Calculated properties

## the aqueous cleavage of the Si-H bond of SiH3-H by HF with H3O⁺, 3 further explicit waters, etchant at 1 mol/L, its parts already together, direct path with no adduct
LC-ωPBE-D3(BJ)/SMD//B3LYP-D4 results
remark: this method missed its lab check
G_rel of the reactant complex (RC) at 25 °C, with the infinitely separated reactants set to zero: 28.2 kJ mol⁻¹
Gibbs energy of the activated complex minus that of the isolated reactants at 25 °C (Si–F formation and Si–H rupture with 3-fold hydrogen transfer): 98.2 kJ mol⁻¹
Gibbs free energy of the product complex relative to the separated reactants at 25 °C: -43.9 kJ mol⁻¹

## reaction of the F⁻ anion with the silicon nitride model compound SiF3-NHSi(OH)3 to break the Si–N bond under aqueous conditions, 3 extra explicit H2O, [etchant] = 1 M, associative pathway
r²SCAN-D4/SMD//B3LYP-D4 results
remark: this method missed its lab check
G_rel of the reactant complex (RC) at 25 °C, with the infinitely separated reactants set to zero: 0.8 kJ mol⁻¹
free energy of the Si–F bond-forming transition state TS1 relative to the isolated reactants at 25 °C: 7.6 kJ mol⁻¹
Gibbs free energy of the first intermediate (adduct) relative to the separated reactants at 25 °C: -40.3 kJ mol⁻¹
ΔG‡(TS2) with respect to the separated reactants for Si–O bond formation at 25 °C: -4.0 kJ mol⁻¹
free energy of intermediate 2 (an adduct) with respect to the isolated reactants at 25 °C: -8.3 kJ mol⁻¹
Gibbs free energy of TS3 (2 H transfers) relative to the separated reactants at 25 °C: -5.4 kJ mol⁻¹

## the aqueous oxidation of the Si-Si bond of Si(NH2)3-SiH3 (a cluster model of silicon-rich nitride) by HO2⁻, 3 further explicit waters, etchant at 1 mol/L, multistep oxidation
DLPNO-CCSD(T)/CBS//B3LYP-D4 plus ωB97M-V/SMD solvation results
remark: this method missed its lab check
G_rel of the reactant complex (RC) at 25 °C, with the infinitely separated reactants set to zero: 20.7 kJ mol⁻¹
free energy of the Si–O bond-forming transition state TS1 relative to the isolated reactants at 25 °C: 40.3 kJ mol⁻¹
free energy of the adduct intermediate relative to the isolated reactants at 25 °C: 20.4 kJ mol⁻¹
ΔG(TS2) vs. separated reactants (Si–O forming, Si–Si and O–O breaking, 25 °C): 21.3 kJ mol⁻¹
Gibbs free energy of the product complex relative to the separated reactants at 25 °C: -551.8 kJ mol⁻¹

## the aqueous cleavage of the Si-O bond of Si(OSiH3)(OH)2-OSiH3 (a cluster model of SiO2) by OH⁻, 4 further explicit waters, etchant at 1 mol/L, associative path
ωB97M-V/SMD//B3LYP-D4 results
remark: this method missed its lab check
G_rel of the reactant complex (RC) at 25 °C, with the infinitely separated reactants set to zero: -22.6 kJ mol⁻¹
activation free energy ΔG‡ from the isolated reactants to TS1 at 25 °C (H transfer with formation of the Si-O bond): 41.0 kJ mol⁻¹
free energy of the adduct intermediate relative to the isolated reactants at 25 °C: -2.3 kJ mol⁻¹
G(TS2) − G(separated reactants) for the Si–O bond-breaking step at 25 °C: 21.9 kJ mol⁻¹
Gibbs free energy of the product complex relative to the separated reactants at 25 °C: -15.3 kJ mol⁻¹

## HF2⁻-mediated Hf–O bond scission in the HfO2 model cluster Hf(OH)F2-OHf(OH)3 in water, pathway with the entering group first bound to the metal, at 1 M etchant with 3 more explicit waters
PBE0-D3(BJ)/SMD//B3LYP-D4 results
remark: this method missed its lab check; includes the metal's uptake of water; the metal may hold too few waters; forms with a further bridge, which can be much lower, were left out
G_rel of the reactant complex (RC) at 25 °C, with the infinitely separated reactants set to zero: -71.9 kJ mol⁻¹
activation free energy ΔG‡ from the isolated reactants to TS1 at 25 °C (H transfer with formation of the Hf-F bond): -60.3 kJ mol⁻¹
ΔG(INT1) at 25 °C relative to separated reactants (scissile bond intact, incoming non-water ligand coordinated to the metal): -133.1 kJ mol⁻¹
free energy of the second transition state (Hf–F bond formation and hydrogen transfer) with respect to the isolated reactants at 25 °C: -93.8 kJ mol⁻¹
free energy of intermediate 2, with the bond unbroken and a new non-aqua ligand on the metal centre, relative to the isolated reactants at 25 °C: -167.2 kJ mol⁻¹
Gibbs energy ΔG of the Hf–O bond-breaking transition state TS3 at 25 °C referenced to infinitely separated reactants: -105.0 kJ mol⁻¹

## Ge–H bond of the Ge cluster GeH2(GeH3)–H oxidized by aqueous H2O2 in the presence of HF, concerted oxidation pathway, 3 extra explicit waters, 1 mol L⁻¹ pre-associated etchant
ωB97M-V/C-PCM//B3LYP-D4 results
remark: this method missed its lab check
G_rel of the reactant complex (RC) at 25 °C, with the infinitely separated reactants set to zero: 39.1 kJ mol⁻¹
Gibbs free energy of the product complex relative to the separated reactants at 25 °C: -329.2 kJ mol⁻¹

## Ge-N bond-breaking reaction in wet etching of an oxidized germanium nitride surface (modeled as the cluster GeF3-NH2) by aqueous OH⁻, 3 extra explicit H2O, [etchant] = 1 M, associative pathway
PBE0-D3(BJ)/SMD//B3LYP-D4 results
remark: this method missed its lab check
G_rel of the reactant complex (RC) at 25 °C, with the infinitely separated reactants set to zero: 28.9 kJ mol⁻¹
activation free energy ΔG‡ from the isolated reactants to TS1 at 25 °C (H transfer with formation of the Ge-O bond): 35.2 kJ mol⁻¹
Gibbs free energy of the first intermediate (adduct) relative to the separated reactants at 25 °C: -89.4 kJ mol⁻¹
free energy of intermediate 2 (an adduct) with respect to the isolated reactants at 25 °C: -57.7 kJ mol⁻¹
Gibbs free energy of TS3 (2 H transfers) relative to the separated reactants at 25 °C: -59.7 kJ mol⁻¹
relative Gibbs energy of intermediate 3 (adduct, 25 °C, separated reactants = 0): -124.2 kJ mol⁻¹

## HF attack on a TaO(OH)2-OTaO(OH)2 cluster representing Ta2O5 with Ta–O bond rupture in aqueous medium, pathway with the entering group first bound to the metal, at 1 M etchant with 4 more explicit waters
PBE0-D3(BJ)/SMD//B3LYP-D4 results
remark: this method missed its lab check; includes the metal's uptake of water; the metal may hold too few waters; forms with a further bridge, which can be much lower, were left out
G_rel of the reactant complex (RC) at 25 °C, with the infinitely separated reactants set to zero: -68.6 kJ mol⁻¹
activation free energy ΔG‡ from the isolated reactants to TS1 at 25 °C (H transfer with formation of the Ta-F bond): -48.9 kJ mol⁻¹
ΔG(INT1) at 25 °C relative to separated reactants (scissile bond intact, incoming non-water ligand coordinated to the metal): -106.7 kJ mol⁻¹
relative Gibbs energy of TS2 (2 H transfers, 25 °C, separated reactants = 0): -46.3 kJ mol⁻¹
free energy of intermediate 2, with the bond unbroken and a new non-aqua ligand on the metal centre, relative to the isolated reactants at 25 °C: -80.2 kJ mol⁻¹
Gibbs free energy of the product complex relative to the separated reactants at 25 °C: -73.7 kJ mol⁻¹

## HF attack on a Ti(OH)3-OTi(OH)3 cluster representing TiO2 with Ti–O bond rupture in aqueous medium, pathway with the entering group first bound to the metal, at 1 M etchant with 3 more explicit waters
ωB97M-V/C-PCM//B3LYP-D4 results
remark: this method missed its lab check; includes the metal's uptake of water; the metal may hold too few waters; forms with a further bridge, which can be much lower, were left out
G_rel of the reactant complex (RC) at 25 °C, with the infinitely separated reactants set to zero: -10.2 kJ mol⁻¹
activation free energy ΔG‡ from the isolated reactants to TS1 at 25 °C (H transfer with formation of the Ti-F bond): -2.9 kJ mol⁻¹
intermediate free energy referenced to the free reactants (bond not yet broken, entering group other than water bonded to the metal, 25 °C): -54.4 kJ mol⁻¹
G(TS2) − G(separated reactants) for the Ti–O bond-breaking step at 25 °C: 0.2 kJ mol⁻¹
Gibbs free energy of the product complex relative to the separated reactants at 25 °C: -5.3 kJ mol⁻¹

## OH⁻-mediated Ge–Si bond breaking with N(CH3)4⁺ participation in the SiGe model compound Ge(OH)3-SiH3 in water, 1 M pre-complexed etchant, +3 explicit H2O, associative route
ωB97M-V/C-PCM//B3LYP-D4 results
remark: this method missed its lab check
G_rel of the reactant complex (RC) at 25 °C, with the infinitely separated reactants set to zero: -16.7 kJ mol⁻¹
free energy of the Ge–O bond-forming transition state TS1 relative to the isolated reactants at 25 °C: 6.6 kJ mol⁻¹
Gibbs free energy of the first intermediate (adduct) relative to the separated reactants at 25 °C: -8.7 kJ mol⁻¹
G(TS2) − G(separated reactants) for the Ge–Si bond-breaking step at 25 °C: 57.4 kJ mol⁻¹
G(INT2) − G(separated reactants) at 25 °C (bond broken, new group on the center): 55.7 kJ mol⁻¹
relative Gibbs energy of the third transition state (hydrogen transfer, 25 °C, separated reactants = 0): 64.2 kJ mol⁻¹

## Si–N bond cleavage by HF at SiF2-NH in the SiF2NH(SiH2NH)3 ring (silicon nitride cluster model) in aqueous solution, 3 extra explicit H2O, [etchant] = 1 M, associative pathway
PBE0-D3(BJ)/SMD//B3LYP-D4 results
remark: this method missed its lab check
G_rel of the reactant complex (RC) at 25 °C, with the infinitely separated reactants set to zero: 23.0 kJ mol⁻¹
activation free energy ΔG‡ from the isolated reactants to TS1 at 25 °C (H transfer with formation of the Si-F bond): 36.2 kJ mol⁻¹
Gibbs free energy of the first intermediate (adduct) relative to the separated reactants at 25 °C: 2.9 kJ mol⁻¹
free energy of the hydrogen-transfer transition state TS2 with respect to the isolated reactants at 25 °C: 11.6 kJ mol⁻¹
free energy of intermediate 2 (an adduct) with respect to the isolated reactants at 25 °C: -7.9 kJ mol⁻¹
TS3 free energy referenced to the free reactants (Si-O bond making, 25 °C): 26.1 kJ mol⁻¹

## the aqueous oxidation of the Si-Si bond of SiH(SiH3)F-SiH3 (a cluster model of silicon) by H2O2 with HF, 3 further explicit waters, etchant at 1 mol/L, its parts already together, multistep oxidation
ωB97M-V/C-PCM//B3LYP-D4 results
remark: this method missed its lab check; a structure keeps a stray imaginary mode
G_rel of the reactant complex (RC) at 25 °C, with the infinitely separated reactants set to zero: 21.5 kJ mol⁻¹

## Si–Si bond cleavage in the SiGe cluster model Si(OH)3-Si(SiH3)2GeH3 by F⁻ in aqueous solution, 3 extra explicit H2O, [etchant] = 1 M, associative pathway
ωB97M-V/C-PCM//B3LYP-D4 results
remark: this method missed its lab check
G_rel of the reactant complex (RC) at 25 °C, with the infinitely separated reactants set to zero: 6.0 kJ mol⁻¹
free energy of the Si–F bond-forming transition state TS1 relative to the isolated reactants at 25 °C: 42.6 kJ mol⁻¹
Gibbs free energy of the first intermediate (adduct) relative to the separated reactants at 25 °C: 19.5 kJ mol⁻¹
free energy of the second transition state (Si–Si bond breaking) with respect to the isolated reactants at 25 °C: 24.1 kJ mol⁻¹
G(INT2) − G(separated reactants) at 25 °C (bond broken, new group on the center): -16.5 kJ mol⁻¹
relative Gibbs energy of the third transition state (hydrogen transfer, 25 °C, separated reactants = 0): 7.8 kJ mol⁻¹

## the aqueous cleavage of the Sc-O bond of Sc(OH)F(H2O)-OSc(OH)2(H2O) (a cluster model of Sc2O3) by acid hydrolysis with H3O⁺, 3 further explicit waters, etchant at 1 mol/L, hydrolysis
r²SCAN-D4/SMD//B3LYP-D4 results
remark: this method missed its lab check; includes the metal's uptake of water; the metal may hold too few waters; forms with a further bridge, which can be much lower, were left out
G_rel of the reactant complex (RC) at 25 °C, with the infinitely separated reactants set to zero: -121.0 kJ mol⁻¹
free energy barrier to Sc–O bond breaking measured from the isolated reactants at 25 °C: -80.9 kJ mol⁻¹
Gibbs free energy of the product complex relative to the separated reactants at 25 °C: -91.0 kJ mol⁻¹

## reaction of Zn(OH)(H2O)2-OIn(OH)2(H2O) with H2C2O4 in water breaking the Zn-O bond (cluster model of an In, Ga, Zn or Sn oxide such as IGZO or ITO), pathway with the entering group first bound to the metal, at 1 M etchant with 3 more explicit waters
PBE0-D3(BJ)/SMD//B3LYP-D4 results
remark: this method missed its lab check; includes the metal's uptake of water; the metal may hold too few waters; forms with a further bridge, which can be much lower, were left out
G_rel of the reactant complex (RC) at 25 °C, with the infinitely separated reactants set to zero: -73.0 kJ mol⁻¹
free energy of the Zn–O bond-forming transition state TS1 relative to the isolated reactants at 25 °C: -64.0 kJ mol⁻¹
ΔG(INT1) at 25 °C relative to separated reactants (scissile bond intact, incoming non-water ligand coordinated to the metal): -83.2 kJ mol⁻¹
Gibbs energy ΔG of the Zn–O bond-breaking transition state TS3 at 25 °C referenced to infinitely separated reactants: -67.9 kJ mol⁻¹

## reaction of H2PO4⁻ with the cyclic Si(OH)2O(SiH2O)2 cluster in water (strained SiO2 model, breaking the Si–O bond of Si(OH)2-O), 3 extra explicit H2O, [etchant] = 1 M, associative pathway
ωB97M-V/SMD//B3LYP-D4 results
remark: this method missed its lab check
G_rel of the reactant complex (RC) at 25 °C, with the infinitely separated reactants set to zero: 11.9 kJ mol⁻¹
free energy of the Si–O bond-forming transition state TS1 relative to the isolated reactants at 25 °C: 36.8 kJ mol⁻¹
free energy of the adduct intermediate relative to the isolated reactants at 25 °C: 30.3 kJ mol⁻¹
ΔG(TS2, Si–O cleavage + H transfer) vs. separated reactants at 25 °C: 59.5 kJ mol⁻¹
Gibbs free energy of the product complex relative to the separated reactants at 25 °C: -4.0 kJ mol⁻¹

## the aqueous cleavage of the Si-O bond of Si(NH2)(OH)2-OSiH3 (a cluster model of silicon oxynitride) by H3PO4 with H3O⁺, 3 further explicit waters, etchant at 1 mol/L, its parts already together, associative path
r²SCAN-D4/SMD//B3LYP-D4 results
remark: this method missed its lab check
G_rel of the reactant complex (RC) at 25 °C, with the infinitely separated reactants set to zero: -18.7 kJ mol⁻¹
free energy of the Si–O bond-forming transition state TS1 relative to the isolated reactants at 25 °C: 15.5 kJ mol⁻¹
Gibbs free energy of the first intermediate (adduct) relative to the separated reactants at 25 °C: -5.1 kJ mol⁻¹
ΔG‡(TS2) with respect to the separated reactants for Si–O bond formation at 25 °C: 34.8 kJ mol⁻¹
free energy of intermediate 2 (an adduct) with respect to the isolated reactants at 25 °C: -4.4 kJ mol⁻¹
relative Gibbs energy of the third transition state (hydrogen transfer, 25 °C, separated reactants = 0): -4.3 kJ mol⁻¹

## aqueous cleavage of the Si-N bond of Si(SiH3)3-NHSiH3 (a cluster model of silicon-rich nitride) by F⁻, 3 extra explicit H2O, [etchant] = 1 M, associative pathway
r²SCAN-D4/SMD//B3LYP-D4 results
remark: this method missed its lab check
G_rel of the reactant complex (RC) at 25 °C, with the infinitely separated reactants set to zero: 29.8 kJ mol⁻¹
free energy of the Si–F bond-forming transition state TS1 relative to the isolated reactants at 25 °C: 55.2 kJ mol⁻¹
Gibbs free energy of the first intermediate (adduct) relative to the separated reactants at 25 °C: 38.5 kJ mol⁻¹
free energy of the hydrogen-transfer transition state TS2 with respect to the isolated reactants at 25 °C: 66.4 kJ mol⁻¹
free energy of intermediate 2 (an adduct) with respect to the isolated reactants at 25 °C: 67.5 kJ mol⁻¹

## 2HF-mediated cleavage of the Si–O bond in the SiO_xN_y cluster Si(NH2)3–OSiH3 in aqueous solution, 1 M pre-complexed etchant, +3 explicit H2O, associative route
ωB97M-V/SMD//B3LYP-D4 results
remark: this method missed its lab check
G_rel of the reactant complex (RC) at 25 °C, with the infinitely separated reactants set to zero: -8.9 kJ mol⁻¹
activation free energy ΔG‡ from the isolated reactants to TS1 at 25 °C (H transfer with formation of the Si-F bond): 3.0 kJ mol⁻¹
Gibbs free energy of the first intermediate (adduct) relative to the separated reactants at 25 °C: -49.3 kJ mol⁻¹
free energy of the hydrogen-transfer transition state TS2 with respect to the isolated reactants at 25 °C: -43.0 kJ mol⁻¹
free energy of intermediate 2 (an adduct) with respect to the isolated reactants at 25 °C: -74.4 kJ mol⁻¹
TS3 free energy referenced to the free reactants (Si-F bond making, 25 °C): -52.2 kJ mol⁻¹

## aqueous cleavage of the Si-O bond of SiF-O at a corner of the cube Si8O12, whose other corners bear H (a cluster model of SiO2) by HF, 3 extra explicit H2O, [etchant] = 1 M, associative pathway
r²SCAN-D4/SMD//B3LYP-D4 results
remark: this method missed its lab check
G_rel of the reactant complex (RC) at 25 °C, with the infinitely separated reactants set to zero: 28.4 kJ mol⁻¹
G(TS1) − ΣG(isolated reactants) at 25 °C (Si–F bond formation and 2 H transfers): 58.0 kJ mol⁻¹
Gibbs free energy of the first intermediate (adduct) relative to the separated reactants at 25 °C: 40.5 kJ mol⁻¹
free energy of the hydrogen-transfer transition state TS2 with respect to the isolated reactants at 25 °C: 47.2 kJ mol⁻¹
free energy of intermediate 2 (an adduct) with respect to the isolated reactants at 25 °C: 50.5 kJ mol⁻¹
Gibbs energy ΔG of the Si–O bond-breaking transition state TS3 at 25 °C referenced to infinitely separated reactants: 53.0 kJ mol⁻¹

## aqueous cleavage of the Si-Si bond of Si(OH)3-SiH2CH3 (a cluster model of carbon-doped silicon) by HF, 3 extra explicit H2O, [etchant] = 1 M, associative pathway
ωB97M-V/C-PCM//B3LYP-D4 results
remark: this method missed its lab check
G_rel of the reactant complex (RC) at 25 °C, with the infinitely separated reactants set to zero: 20.0 kJ mol⁻¹
free energy of the Si–F bond-forming transition state TS1 relative to the isolated reactants at 25 °C: 67.7 kJ mol⁻¹
free energy of the adduct intermediate relative to the isolated reactants at 25 °C: 56.6 kJ mol⁻¹
relative Gibbs energy of TS2 at 25 °C (Si-Si bond cleavage and 3 H transfers, separated reactants = 0): 111.0 kJ mol⁻¹
Gibbs free energy of the product complex relative to the separated reactants at 25 °C: -116.9 kJ mol⁻¹

## HF2⁻-mediated Ge–Si bond breaking with NH4⁺ participation in the SiGe model compound GeH(OH)2-SiH3 in water, 1 M pre-complexed etchant, +3 explicit H2O, associative route
LC-ωPBE-D3(BJ)/SMD//B3LYP-D4 results
remark: this method missed its lab check
G_rel of the reactant complex (RC) at 25 °C, with the infinitely separated reactants set to zero: 18.1 kJ mol⁻¹
Gibbs free energy of the first intermediate (adduct) relative to the separated reactants at 25 °C: 36.8 kJ mol⁻¹
G(TS2) − G(separated reactants) for the Ge–Si bond-breaking step at 25 °C: 168.1 kJ mol⁻¹
G(INT2) − G(separated reactants) at 25 °C (bond broken, new group on the center): 153.6 kJ mol⁻¹
Gibbs free energy of TS3 (2 H transfers) relative to the separated reactants at 25 °C: 152.8 kJ mol⁻¹
Gibbs free energy of the product complex relative to the separated reactants at 25 °C: -18.2 kJ mol⁻¹

## H2O2-induced oxidation in water of the Si–Ge linkage in a Si(GeH3)(SiH3)(OH)–GeH3 cluster representing SiGe, 3 more waters included explicitly, 1 mol dm⁻³ etchant, oxidation proceeds stepwise
LC-ωPBE-D3(BJ)/SMD//B3LYP-D4 results
remark: this method missed its lab check
G_rel of the reactant complex (RC) at 25 °C, with the infinitely separated reactants set to zero: 18.4 kJ mol⁻¹
free energy of the adduct intermediate relative to the isolated reactants at 25 °C: 84.9 kJ mol⁻¹
ΔG of the second saddle point relative to separated reactants, Ge-O bond formation, Si-Ge and O-O bond rupture, 4 H transfers, 25 °C: 108.9 kJ mol⁻¹
Gibbs free energy of the product complex relative to the separated reactants at 25 °C: -423.4 kJ mol⁻¹

## aqueous silicon–hydrogen bond oxidation in the Si(SiH3)2(OH)–H cluster model of Si with ClO⁻ as the oxidant, 3 more waters included explicitly, 1 mol dm⁻³ etchant, oxidation proceeds stepwise
DLPNO-CCSD(T)/CBS//B3LYP-D4 plus ωB97M-V/SMD solvation results
remark: this method missed its lab check
G_rel of the reactant complex (RC) at 25 °C, with the infinitely separated reactants set to zero: 18.6 kJ mol⁻¹
free energy of the Si–O bond-forming transition state TS1 relative to the isolated reactants at 25 °C: 34.9 kJ mol⁻¹
free energy of the adduct intermediate relative to the isolated reactants at 25 °C: 28.7 kJ mol⁻¹
second-transition-state Gibbs free energy relative to the reactant asymptote, H-O forms, Si-H breaks and O-Cl breaks, 25 °C: 65.6 kJ mol⁻¹
Gibbs free energy of the product complex relative to the separated reactants at 25 °C: -406.0 kJ mol⁻¹

## reaction of Si(OH)F2-NHSiH3 (cluster model of silicon nitride) with HO2⁻ in water that cleaves the Si-N bond of the cluster while leaving the O-O bond of HO2⁻ intact, 3 extra explicit H2O, [etchant] = 1 M, associative pathway
DLPNO-CCSD(T)/CBS//B3LYP-D4 plus ωB97M-V/SMD solvation results
remark: this method missed its lab check
G_rel of the reactant complex (RC) at 25 °C, with the infinitely separated reactants set to zero: -27.9 kJ mol⁻¹
free energy of the Si–O bond-forming transition state TS1 relative to the isolated reactants at 25 °C: 17.0 kJ mol⁻¹
Gibbs free energy of the first intermediate (adduct) relative to the separated reactants at 25 °C: -28.5 kJ mol⁻¹
free energy of intermediate 2 (an adduct) with respect to the isolated reactants at 25 °C: 5.1 kJ mol⁻¹
relative Gibbs energy of the third transition state (hydrogen transfer, 25 °C, separated reactants = 0): 20.5 kJ mol⁻¹
relative Gibbs energy of intermediate 3 (adduct, 25 °C, separated reactants = 0): 15.9 kJ mol⁻¹

## the aqueous cleavage of the Si-As bond of SiF3-AsH2 (a cluster model of arsenic-doped silicon) by HF, 3 further explicit waters, etchant at 1 mol/L, associative path
LC-ωPBE-D3(BJ)/SMD//B3LYP-D4 results
remark: this method missed its lab check
G_rel of the reactant complex (RC) at 25 °C, with the infinitely separated reactants set to zero: 38.1 kJ mol⁻¹
Gibbs free energy of the first intermediate (adduct) relative to the separated reactants at 25 °C: 8.4 kJ mol⁻¹
ΔG‡(TS2) with respect to the separated reactants for Si–O bond formation at 25 °C: 43.4 kJ mol⁻¹
free energy of intermediate 2 (an adduct) with respect to the isolated reactants at 25 °C: 39.5 kJ mol⁻¹
relative Gibbs energy of TS3 (Si-As scission and H transfer, 25 °C, separated reactants = 0): 35.5 kJ mol⁻¹

## the aqueous oxidation of the Si-Ge bond of Si(OH)3-Ge(GeH3)3 (a cluster model of SiGe) by H2O2, 3 further explicit waters, etchant at 1 mol/L, multistep oxidation
LC-ωPBE-D3(BJ)/SMD//B3LYP-D4 results
remark: this method missed its lab check
G_rel of the reactant complex (RC) at 25 °C, with the infinitely separated reactants set to zero: 13.8 kJ mol⁻¹
free energy of the adduct intermediate relative to the isolated reactants at 25 °C: 75.3 kJ mol⁻¹
ΔG‡ of TS2 measured from the separated reactants at 25 °C (Ge–O formation with Si–Ge and O–O scission and H transfer): 103.9 kJ mol⁻¹
Gibbs free energy of the product complex relative to the separated reactants at 25 °C: -437.9 kJ mol⁻¹

## oxidation of the Si–Ge bond in SiGe (modeled as a SiH(GeH3)(OH)-GeH3 cluster) by H2O2 together with F⁻ in aqueous solution, 3 additional explicit water molecules, 1 M preassociated etchant, stepwise oxidation
ωB97M-V/SMD//B3LYP-D4 results
remark: this method missed its lab check
G_rel of the reactant complex (RC) at 25 °C, with the infinitely separated reactants set to zero: 9.6 kJ mol⁻¹
activation free energy ΔG‡ from the isolated reactants to TS1 at 25 °C (H transfer with formation of the Si-O bond): 58.3 kJ mol⁻¹
free energy of the adduct intermediate relative to the isolated reactants at 25 °C: 47.0 kJ mol⁻¹
ΔG of the second saddle point relative to separated reactants, Ge-O bond formation, Si-Ge and O-O bond rupture, 2 H transfers, 25 °C: 67.5 kJ mol⁻¹
Gibbs free energy of the product complex relative to the separated reactants at 25 °C: -447.1 kJ mol⁻¹

## aqueous-phase reaction of the HF2⁻ anion with the cyclic silicon nitride cluster SiF2NH(SiH2NH) that breaks the Si–N bond of SiF2-NH, 3 extra explicit H2O, [etchant] = 1 M, associative pathway
ωB97M-V/C-PCM//B3LYP-D4 results
remark: this method missed its lab check
G_rel of the reactant complex (RC) at 25 °C, with the infinitely separated reactants set to zero: 31.7 kJ mol⁻¹
Gibbs free energy of the first intermediate (adduct) relative to the separated reactants at 25 °C: -5.9 kJ mol⁻¹
relative Gibbs energy of TS2 (2 H transfers, 25 °C, separated reactants = 0): -8.8 kJ mol⁻¹
free energy of intermediate 2 (an adduct) with respect to the isolated reactants at 25 °C: -55.2 kJ mol⁻¹
relative Gibbs energy of intermediate 3 (adduct, 25 °C, separated reactants = 0): -56.6 kJ mol⁻¹
Gibbs energy ΔG of the Si–N bond-breaking transition state TS3 at 25 °C referenced to infinitely separated reactants: -56.3 kJ mol⁻¹

## aqueous cleavage of the Ge-Ge bond of GeH3-GeH3 (a cluster model of germanium) by HF with H3O⁺, microsolvated by 3 additional H2O, c(preassociated etchant) = 1 mol/L, direct path without an adduct
ωB97M-V/C-PCM//B3LYP-D4 results
remark: this method missed its lab check
G_rel of the reactant complex (RC) at 25 °C, with the infinitely separated reactants set to zero: 49.8 kJ mol⁻¹
Gibbs free energy of the product complex relative to the separated reactants at 25 °C: 29.9 kJ mol⁻¹

## the aqueous cleavage of the Si-Si bond of Si(SiH3)(OH)2-SiH3 (a cluster model of silicon) by HF, 6 further explicit waters, etchant at 1 mol/L, associative path
ωB97M-V/C-PCM//B3LYP-D4 results
remark: this method missed its lab check
G_rel of the reactant complex (RC) at 25 °C, with the infinitely separated reactants set to zero: 15.9 kJ mol⁻¹
free energy of the Si–F bond-forming transition state TS1 relative to the isolated reactants at 25 °C: 63.6 kJ mol⁻¹
Gibbs free energy of the first intermediate (adduct) relative to the separated reactants at 25 °C: 52.0 kJ mol⁻¹
G(INT2) − G(separated reactants) at 25 °C (bond broken, new group on the center): 53.3 kJ mol⁻¹
Gibbs free energy of the product complex relative to the separated reactants at 25 °C: -115.3 kJ mol⁻¹

## the aqueous cleavage of the Si-Si bond of Si(OH)2-Si on an edge of a ten-atom cage cut from silicon and capped with H, as on a (100) face (a cluster model of silicon) by OH⁻ with N(CH3)4⁺, 3 further explicit waters, etchant at 1 mol/L, its parts already together, associative path
PBE0-D3(BJ)/SMD//B3LYP-D4 results
remark: this method missed its lab check
G_rel of the reactant complex (RC) at 25 °C, with the infinitely separated reactants set to zero: -26.9 kJ mol⁻¹
free energy of the Si–O bond-forming transition state TS1 relative to the isolated reactants at 25 °C: 35.0 kJ mol⁻¹
Gibbs free energy of the first intermediate (adduct) relative to the separated reactants at 25 °C: 1.3 kJ mol⁻¹
G(INT2) − G(separated reactants) at 25 °C (bond broken, new group on the center): -38.0 kJ mol⁻¹
relative Gibbs energy of the third transition state (hydrogen transfer, 25 °C, separated reactants = 0): -31.6 kJ mol⁻¹
Gibbs free energy of the product complex relative to the separated reactants at 25 °C: -84.7 kJ mol⁻¹